First-principles data

At the HSE06 hybrid DFT level, interstitially incorporated O close to where the SiO2 film meets the 4H-SiC(11-20) substrate (0.0 Å from interface 1 in a-SiO2, bonded to 3 Si for q = +2 and to 2 Si for q = -2) (remark: one site in one model; the defect moves or rebonds away from this site; its depth differs with its charge) shows a net spin moment (charge state +1) of 1 μB, a length of the O atom's shortest bond, to Si (charge state +1) of 1.790 Å, an intrinsic atomic orbital (IAO) charge of the O atom (charge state +1) of -0.80 e and a largest Hirshfeld spin of one atom, on C (charge state +1) of 0.41 μB.